- Ag3In intermetallic (I4/mmm), (100) facet, film thickness 8.3 Å: HSE06 (remark: doubtful) DOS near E_F (about ±0.2 eV) 0.260 states/eV per atom
- CaRhZn intermetallic (Pnma), (110) facet, film thickness 11.1 Å: r2SCAN+rVV10 (remark: doubtful: it includes the strain energy of another functional's geometry) surface energy per unit area 1.4 J m-2
- NbSn2S6 (niobium tin sulfide) (R-3), 2D form, number of layers: 2: r²SCAN (remark: doubtful: the cells may differ in a second way, such as a distortion that only some of them made, so their differences needn't come from the stated change) work function 6.0 eV
- RbGeFBr2 (P21/m), Ga dopant on a Ge site (GaGe), substituted fraction x = 1/6: HSE06 substitution energy 0.2 eV
- MgScPd4Sn2 (R-3m), neutral Mg vacancy, 32-atom cell: r²SCAN average outward displacement of the defect's nearest neighbors 0.045 Å, largest atomic shift in the host crystal 0.065 Å
- Sc2AsTe (R-3m), Se substituting for Te, 1 in 7: HSE06 (remark: doubtful: it includes the strain energy of another functional's geometry) substitution energy -0.8 eV
- NaAgIn2Te4 (sodium silver indium telluride) (I-4), Zn dopant on an Ag site (ZnAg), substituted fraction x = 1/4: LDA (remark: doubtful: it includes the strain energy of another functional's geometry) substitution energy 0.1 eV
- Nb8Fe intermetallic (Fmmm), (010) facet, film thickness 9.7 Å: HISS work function 3.9 eV
- Cu3Ge (tricopper germanide) (Pm-3m), (311) facet, film thickness 6.6 Å: LDA work function 4.8 eV [experiment: Cu3Ge (ε1, orthorhombic, Pmmn): work function 4.47 eV (film, epitaxial on c-plane sapphire, average, calibrated against HOPG, KPFM)]
- Ti5CuNi2 intermetallic (I4/mmm): mBEEF E_form -0.1 eV atom⁻¹
- La5Zn4Al (P4/mmm), (101) surface, 10.9 Å film: HSE06 (remark: doubtful: it includes the strain energy of another functional's geometry) surface energy per unit area 1.1 J m-2
- TaV2Mn3 intermetallic (P4/mmm), neutral Mn-on-vanadium antisite defect (Mn_V), 24-atom simulation cell, with respect to the elemental phases: MACE-MPA-0 (machine-learned potential) formation enthalpy 0.8 eV
- ScGeSb3Te7 (P3m1), Br substituting for Te (site 6 of 7), 1 in 28: r2SCAN+rVV10 substitution energy -0.2 eV
- TaNbNi intermetallic (Fmmm), Mn dopant on a Ni site (MnNi), substituted fraction x = 1/12: PBEsol DOS near E_F (about ±0.4 eV) 0.992 states/eV per atom
- SrRhO6I (P312): r2SCAN+rVV10 theoretical widest DOS gap near the Fermi level E_F 2.028 eV, theoretical gap between the highest occupied and lowest unoccupied levels 2.028 eV
- SrCa2Ga2 intermetallic (I4/mmm), Ba dopant on a Sr site (BaSr), substituted fraction x = 1/5: SOGGA (remark: doubtful: it includes the strain energy of another functional's geometry) substitution energy 0.0 eV
- L12 Ni3Sn (Pm-3m), Na dopant on a Ni site (NaNi), substituted fraction x = 1/24: HSE06 (remark: doubtful: it includes the strain energy of another functional's geometry) substitution energy 1.7 eV
- Ti4V3C3N4 (R3m): N12 (remark: doubtful: it includes the strain energy of another functional's geometry) E_form -1.0 eV atom⁻¹
- stannite Cu2MnGeSe4: r²SCAN DOS near E_F (about ±0.4 eV) 0.121 states/eV per atom, spin polarisation in the vicinity of the Fermi level 11.57 %, maximum local spin moment 4.268 μ_B
- RbGeH3 (rubidium germyl) (P21/m): HSE06 theoretical bandgap energy 3.2 eV
- Ti2Co3Pt3 intermetallic (R-3m): PBEsol compression modulus 237 GPa
- Zr3NbTe8 (R-3m), sheet, 2 layers: r²SCAN (remark: doubtful) work function 4.9 eV
- La2FeAlO6 (I4/m), (100) surface, 8.1 Å film: HISS (remark: not the ground state; doubtful: it includes the strain energy of another functional's geometry) surface energy per unit area 1.2 J m-2
- GaAl3As4 (I-42m), neutral As vacancy, 32-atom cell: r2SCAN0 theoretical gap between the highest occupied and lowest unoccupied levels 0.000 eV